Computed values

At the LAK on r2SCAN geometries level, an O atom (bonded to 3 Ga; 3.15 Å from the defect) (the higher in coupling of 2 such) at an O vacancy holding two H (charge +2; as one H on metal and a hydroxyl; the missing O was bonded to 3 Ga; nearest metals Ga at 1.7 Å, Ga at 2.1 Å, Ga at 2.9 Å, Ga at 3.3 Å and Ga at 3.4 Å) in amorphous Ga2O3 (remark: such values missed their lab check; a learned potential made the glass) shows a ¹⁷O NMR quadrupolar coupling parameter C_Q of 5.54 MHz.